Simulation summary

In3Ga2AlSb6 (P3m1)
functional: LDA
remark: doubtful: it includes the strain energy of another functional's geometry
formation energy from the elements: -0.07 eV/atom